Calculated properties

Co3NiAl3 [R3m], Ru substituting for Co (site 1 of 3), 16.7% Ru by SOGGA11 (remark: doubtful) => total magnetization of the cell 4.964 μB
cubic Laves phase LaIr2 by DFT-LDA => electronic density of states near the Fermi level (within about 0.4 eV) 0.731 states/eV per atom
Sc5Bi4Te [I4/m], neutral Vac_Bi center, simulation box of 30 atoms by optB88-vdW => electronic density of states near the Fermi level (within about 0.4 eV) 0.498 states/eV per atom
Au [R-3m], (0001) surface plane, 14.3 Å thin film by DFT (PBEsol) => γ_surf 1.0 J m⁻² [observed: Au (fcc, Fm-3m): mean surface energy 1.4 J/m²]